First-principles data

[HSE12s] Cr₃P₃Ta₂Ti in Amm2: calculated VBM–CBM gap = 0.00 eV
[EV93] Cu₄Pd₅V(101) surface in P4/mmm, 11.8-Å-thick slab: calculated VBM–CBM gap = 0.00 eV
[DFT-HSE06] Ba₂O₂S₂Si(010) surface in P2₁/m, 12.1-Å-thick slab: calculated VBM–CBM gap = 4.41 eV
[DFT-HSE06] CaGa₄Ir(001) surface in Pmma, 20.7-Å-thick slab: calculated VBM–CBM gap = 0.00 eV
[DFT-HSE06] BaNi3P2 in C2/m: calculated VBM–CBM gap = 0.00 eV
[DFT-HSE06] AlSn₄(001) surface in Ccce, 9.9-Å-thick slab: calculated VBM–CBM gap = 0.00 eV
[DFT-r2SCAN] CaGaRhSr, (11-20) slab, ≈11-Å-thick layer with the outermost Ga substituted by Al, indices in the ordered crystal's lattice basis: calculated VBM–CBM gap = 0.00 eV
[DFT-HSE06] Al₃Fe₃Mn₂ in Immm: calculated VBM–CBM gap = 0.00 eV
[HSEsol] PoHgSe2 in C2/m, sheet, 3 layers: calculated VBM–CBM gap = 1.09 eV
[DFT (LDA)] Ca3N2 in P-3m1, (10-11) surface, 17.8 Å film: calculated VBM–CBM gap = 1.11 eV [lab value: bulk Ca3N2 (α, anti-bixbyite, Ia-3): band gap 1.55 eV]
[DD-RSH-CAM] CsKAl2Te4 in C2: calculated VBM–CBM gap = 3.20 eV
[DFT-HSE06] BaMgO2 in Pnma, (010) surface, 6.9 Å film (remark: doubtful: the cells may differ in a second way, such as a distortion that only some of them made, so their differences needn't come from the stated change): calculated VBM–CBM gap = 3.30 eV
[DFT-HSE06] Ag₂SiTe₃(010) surface in Cc, 6.6-Å-thick slab: calculated VBM–CBM gap = 0.96 eV
[GW (G₀W₀@r2SCAN)] Be2SnSiP4 in I-4, (100) surface, 5.2 Å film: calculated VBM–CBM gap = 1.11 eV
[DFT-r2SCAN] Al6P5As in C2: calculated VBM–CBM gap = 1.80 eV
[optB88-vdW] BaAgBiS3 in P21/m: calculated VBM–CBM gap = 1.01 eV